r²SCAN gives Th2PON in Amm2 an electron band mass of 0.53 m0. r²SCAN predicts that NbSeBr in P63mc has an electron band mass of 0.67 m0. r²SCAN predicts that TaSe2Br2 in C2/m has an electron band mass of 0.58 m0. r²SCAN gives TlAlTiO4 in Imm2 an electron band mass of 0.63 m0. r²SCAN predicts that Sr3PbS4 in I4/mmm has an electron band mass of 0.28 m0. r²SCAN+rVV10 gives CsHgCl3 in P4/mbm an electron band mass of 0.61 m0. r²SCAN+rVV10 predicts that anti-Ruddlesden-Popper Ba4Sb2O has an electron band mass of 0.25 m0. r²SCAN+rVV10 gives Sr3In2As4 in C2/c an electron band mass of 0.20 m0. r²SCAN predicts that Pb4GeS5 in P1 has an electron band mass of 0.28 m0. r²SCAN gives Ba2CdWO6 in R-3 an electron band mass of 2.02 m0. r²SCAN predicts that LuMg2TaO6 in R3 has an electron band mass of 3.71 m0. r²SCAN gives CrSeCl in Pmmn an electron band mass of 0.66 m0. r²SCAN gives LuCuSeS in P3m1 an electron band mass of 0.68 m0. r²SCAN+rVV10 predicts that Sc2CI2 in R-3m has an electron band mass of 0.78 m0. r²SCAN+D4 predicts that LiAuI4 in P21/c has an electron band mass of 0.77 m0. r²SCAN+D4 gives Ge2SeCl2 in P-3m1 an electron band mass of 0.34 m0. r²SCAN predicts that CuGaGe2P4 in I-4 has an electron band mass of 0.22 m0. r²SCAN+rVV10 gives MgMn2Sb2 in P-3m1 an electron band mass of 0.67 m0. r²SCAN gives ordered In0.5Ga0.5S in P-1 an electron band mass of 0.39 m0. r²SCAN predicts that ordered Cd0.5Zn0.5GeP2 in I-4 has an electron band mass of 0.26 m0. r²SCAN+rVV10 predicts that HfGeTe4 in Cmc21 has an electron band mass of 0.41 m0. r²SCAN gives LaZn3N3 in P63/m an electron band mass of 0.35 m0. r²SCAN+rVV10 predicts that PbCN2 in C2/m has an electron band mass of 0.58 m0. PBE+D3 gives SbCl3 in R3c an electron band mass of 0.97 m0.